crystal	space group	system	theory	electronic DOS in a window of about ±0.4 eV centered on the Fermi energy [states/eV per atom]
Cu4ZnAl3	Pmma	neutral Cu vacancy (site 1 of 2), 32-atom cell	rMS-RPBEl	0.212